Relaxed structures from a DFT study of these cases:
- perovskite BaTiO3 with 2 K for Ba and 2 Nb for Ti in 8 formula units; one quasi-random cell, stress-free
- perovskite KNbO3; stress-free

They can include metastable forms, forms that only their symmetry keeps from distorting, and reference structures, such as a clean host or a free molecule. Many lattices were held, and may come from another functional. Learned potentials proposed many of the starting structures, and made any amorphous part.

A crystal, started in the perovskite structure (Ba3KNbTi3O12), relaxed in PBEsol with the lattice free:
{"group": "Cm", "cell": {"a": 11.256, "b": 11.265, "c": 4.033, "beta": 90.17}, "sites": [["Ba", "2a", 0.4933, 0, 0.9996], ["Ba", "4b", 0.2482, 0.2435, 0.9997], ["K", "2a", 0.0028, 0, 0.0017], ["Nb", "2a", 0.2541, 0.5, 0.5023], ["O", "2a", 0.2486, 0.5, 0.9852], ["O", "2a", 0.2532, 0, 0.9738], ["O", "4b", 0.0015, 0.2509, 0.9705], ["O", "4b", 0.1269, 0.3752, 0.4831], ["O", "4b", 0.1297, 0.126, 0.4849], ["O", "4b", 0.3737, 0.3743, 0.484], ["O", "4b", 0.3796, 0.1282, 0.4832], ["Ti", "2a", 0.2358, 0, 0.5124], ["Ti", "4b", 0.4963, 0.2484, 0.5207]]}

A crystal, started in the perovskite structure (Ba3KNbTi3O12), relaxed in r2SCAN+rVV10 with the lattice free:
{"group": "Cm", "cell": {"a": 11.284, "b": 11.296, "c": 4.046, "beta": 90.16}, "sites": [["Ba", "2a", 0.4935, 0, 0.9993], ["Ba", "4b", 0.2485, 0.2437, 0.9993], ["K", "2a", 0.0027, 0, 0.0011], ["Nb", "2a", 0.255, 0.5, 0.5039], ["O", "2a", 0.249, 0.5, 0.9845], ["O", "2a", 0.2524, 0, 0.9726], ["O", "4b", 0.0014, 0.2503, 0.9692], ["O", "4b", 0.127, 0.3751, 0.4839], ["O", "4b", 0.1291, 0.1254, 0.4848], ["O", "4b", 0.3739, 0.3748, 0.4843], ["O", "4b", 0.3797, 0.1289, 0.4838], ["Ti", "2a", 0.2348, 0, 0.5129], ["Ti", "4b", 0.4965, 0.2485, 0.5213]]}

A crystal, started in the perovskite structure (Ba3KNbTi3O12), relaxed in LDA with the lattice free:
{"group": "Cm", "cell": {"a": 11.153, "b": 11.173, "c": 3.981, "beta": 90.09}, "sites": [["Ba", "2a", 0.4931, 0, 0.9978], ["Ba", "4b", 0.2486, 0.2433, 0.9978], ["K", "2a", 0.0035, 0, 0.9996], ["Nb", "2a", 0.2543, 0.5, 0.4966], ["O", "2a", 0.2486, 0.5, 0.9875], ["O", "2a", 0.2525, 0, 0.9785], ["O", "4b", 0.0014, 0.2509, 0.9752], ["O", "4b", 0.1265, 0.3749, 0.4846], ["O", "4b", 0.1288, 0.1263, 0.4856], ["O", "4b", 0.3743, 0.3739, 0.4846], ["O", "4b", 0.3785, 0.1276, 0.485], ["Ti", "2a", 0.2371, 0, 0.5075], ["Ti", "4b", 0.4971, 0.2491, 0.5172]]}
